First-principles data

Calculations on In replacing Sn (site 5 of 5) in Sn₅Ge₈C (space group Cm, monoclinic) (1 in 15) with AM05 (remark: doubtful: it includes the strain energy of another functional's geometry) yield a substitution energy of 0.28 eV.

Calculations on Sb replacing Te (4-fold site) in Cs₂Te₃ (space group Immm, orthorhombic) (1 in 21) with r²SCAN yield a substitution energy of 0.45 eV.

With MACE-MPA-0 (machine-learned potential), we obtain for Ni replacing Fe in WFePd₆ (space group P4/mmm, tetragonal) (1 in 4) a substitution energy of 0.01 eV.

With LDA, we obtain for I replacing S in KNaS (space group Pnma, orthorhombic) (1 in 8) (remark: doubtful: it includes the strain energy of another functional's geometry) a substitution energy of 1.54 eV.